Simulation summary

| compound | symmetry | functional | formation energy [eV/atom] | experimental value |
|---|---|---|---|---|
| Ho₅In₃ intermetallic | Cmmm, No. 65 | DFT (PBEsol) | -0.4 | - |
| CsBe₃SeI₅ | C222₁, No. 20 | r2SCAN+rVV10 | -0.9 | - |
| NaMnO2 | P21/m | r2SCAN+U+rVV10 | -2.0 | - |
| YNiPdIn intermetallic | F4̄3m, No. 216 | r2SCAN meta-GGA | -0.6 | - |
| Cd3MnTe4 | Pmm2 | r2SCAN+rVV10 | -0.5 | - |
| CsCoBr₃ (cesium cobalt bromide) | P6₃/mmc, No. 194 | DFT (PBE) | -0.9 | - |
| CsFe₂OCl₅ | P4/mmm, No. 123 | r2SCAN+U+rVV10 | -1.4 | - |
| Li₄Mg₂P₂Te | P3m1, No. 156 | r2SCANh | -1.0 | - |
| Lu₂Pd₂Pb intermetallic | P4/mbm, No. 127 | DFT (PBE) | -0.8 | - |
| ScAlC (scandium aluminum carbide) | Cmcm, No. 63 | r2SCAN meta-GGA | -0.6 | - |
| LiCa₂Ga intermetallic | Fm3̄m, No. 225 | DFT (PBE) | -0.3 | - |
| LaBiOSe₂ | P4/nmm, No. 129 | HSE06+D3 | -1.9 | - |
| Mg2ZnN2 | I4/mmm | BEEF-vdW | -0.5 | - |
| monoclinic CsSnCl₃ | P2₁/c, No. 14 | r2SCAN+rVV10 | -1.7 | - |
| PbHSBr | C2/m, No. 12 | r2SCAN+rVV10 | -0.6 | - |
| Fe7Be5Si7 | I4mm | r2SCAN meta-GGA | -0.3 | - |
| Ti₃O (titanium oxide) | I4/mmm, No. 139 | r2SCAN meta-GGA | -1.4 | - |
| RbLiZrF₆ (rubidium lithium zirconium fluoride) | F4̄3m, No. 216 | DFT (PBE) | -3.4 | - |
| Ba2SnAs2S6 | P-3 | r2SCAN meta-GGA | -1.1 | - |
| MnVOF4 | Cc | DFT (PBE) | -2.5 | - |
| Ca2AgBiS4 | P2/c | r2SCAN meta-GGA | -1.4 | - |
| KGe₂N₃ | Pbcn, No. 60 | r2SCAN meta-GGA | -0.3 | - |
| SiO₂ | P6₁, No. 169 | DFT (PBE) | -2.8 | SiO2 (α-quartz, P3121): formation enthalpy -911 kJ/mol (298 K) |
| Li₅SbS₄ | R3̄m, No. 166 | r2SCAN meta-GGA | -1.2 | - |
| Ti₃Ni₄ intermetallic | R3̄, No. 148 | r2SCAN meta-GGA | -0.4 | - |
| KCr₂O₄ (potassium chromium oxide) | P2₁/m, No. 11 | r2SCAN+U | -2.2 | - |
| Ni₂AlSi (nickel aluminum silicide) | P2₁, No. 4 | DFT (PBE) | -0.6 | - |
| Rb₂MnCl₄F₂ | I4/mmm, No. 139 | r2SCAN+rVV10 | -2.2 | - |
| 2H-WTe2 | P63/mmc | r2SCAN+D4 | -0.1 | WTe2 (Pmn21): formation enthalpy -38 kJ/mol (single crystal, 298.15 K, fluorine combustion calorimetry) |
| Ca₂NF | R3̄m, No. 166 | r2SCAN meta-GGA | -2.3 | - |
| BaNiS₂ (barium nickel sulfide) | Cmcm, No. 63 | r2SCAN meta-GGA | -1.4 | - |
| MgFeMo₂O₈ (magnesium iron molybdenum oxide) | P2, No. 3 | r2SCAN+U | -2.1 | - |